DD-r2SCANH run on SnO₂ (space group Fd-3m) finished: theoretical energy gap = 5.07 eV; vs experiment: SnO2 (tetragonal): band gap = 3.6 eV (bulk value)
B3LYP run on NaTe (space group Pbam) finished: theoretical energy gap = 1.21 eV